DFT results

| Crystal | Space group | System | Functional | Result |
|---|---|---|---|---|
| Ba<sub>2</sub>Pt<sub>6</sub>Si | #12 | - | HSE06 | density of states within about 0.2 eV of the Fermi energy 0.200 states/eV per atom |
| C<sub>6</sub>H<sub>2</sub>Cl<sub>2</sub>O<sub>4</sub> | #14 | under biaxial strain of -2% in the (001) plane | r²SCAN+D3(BJ) | directional harmonic mean hole mass ⟨1/m<sub>h</sub>*⟩⁻¹ 2.909 m₀; energy difference ΔE with respect to the unstrained lattice 0.999 meV per atom; average in-plane stress (σ<sub>xx</sub> + σ<sub>yy</sub>)/2 (tensile > 0) -0.684 GPa |
| Au<sub>2</sub>Al<sub>2</sub>S<sub>3</sub>Te | #5 | - | r2SCAN | directional harmonic mean hole mass ⟨1/m<sub>h</sub>*⟩⁻¹ 0.538 m₀ |
| MgSiS<sub>3</sub> | #15 | - | SevenNet-l3i5 (machine-learned potential) | B<sub>0</sub> 48 GPa |